{"formula": "GaSb", "sg": "#216", "case": "in biaxial tension in (110), equal strains in the plane, free along its normal", "xc": "DFT (PBEsol)", "remark": "not checked against measurements", "ideal biaxial strength (first peak of the true stress) [GPa]": 8.40, "engineering biaxial strain at the peak stress [%]": 14}
{"formula": "Al3Sc", "sg": "Pm-3m", "case": "L12 structure, in biaxial tension in (100), equal strains in the plane, free along its normal", "xc": "DFT (r2SCAN)", "remark": "not checked against measurements; in r2SCAN an instability sets in before the peak", "ideal biaxial strength (first peak of the true stress) [GPa]": 12.4, "engineering biaxial strain at the peak stress [%]": 10, "ratio of the ideal strength to the biaxial modulus": 0.054}
{"formula": "Al₂Pt", "sg": "#225", "case": "fluorite-type structure, in biaxial tension in (100), equal strains in the plane, free along its normal", "xc": "DFT (PBEsol)", "remark": "not checked against measurements; in r2SCAN an instability sets in before the peak", "ideal biaxial strength (first peak of the true stress) [GPa]": 23.7, "engineering biaxial strain at the peak stress [%]": 26}